First-principles data

r2SCAN predicts that the (001) surface plane of tetragonal ordered Rb0.5Li0.5Br (P4/nmm) (film thickness 9.6 Å) has a valence band maximum below the vacuum level of 6.12 eV.
MACE-MPA-0 (machine-learned potential) gives rhombohedral Al2NP (R3m) a second-order elastic constant C44 of 54.95 GPa, a polycrystalline Poisson's ratio ν (Hill average) of 0.297, a Vickers hardness HV from an empirical formula of 8.021 GPa, a polycrystalline longitudinal sound velocity of 8.246 km s⁻¹, a polycrystalline transverse sound velocity of 4.427 km s⁻¹ and an elastic Debye temperature θD of 594.7 K.